{"compound": "InAl3P2As2", "space_group": "Cm", "system": "(010) surface, 6.0 Å film", "method": "N12-SX", "calculated smallest valence-to-conduction band gap at the same k-point [eV]": 1.014}
{"compound": "(110) intermetallic Nb₅Cr₄Fe surface", "space_group": "P4/mmm", "system": "8.6 Å film", "method": "HSE06", "calculated E_gap [eV]": 0.00}